* cubic GeLiNbOs (F-43m): r2SCAN average volume per atom 14 Å³/atom
* orthorhombic Co2InSm6 (Immm): r2SCAN average volume per atom 27 Å³/atom
* orthorhombic AuCa4Sn3 (Pmm2): r2SCAN average volume per atom 29 Å³/atom
* Sc3AgZn2 (P4/mmm): r2SCAN average volume per atom 19 Å³/atom
* monoclinic F6PtTi (C2/m): r2SCAN+rVV10 average volume per atom 13 Å³/atom
* orthorhombic Ca3Ga9In2 (Immm): r2SCAN average volume per atom 21 Å³/atom
* monoclinic AgBeCsF4 (P2_1/m): r2SCAN average volume per atom 16 Å³/atom
* orthorhombic ordered Ga0.375Al0.625 (Fmmm): r2SCAN average volume per atom 16 Å³/atom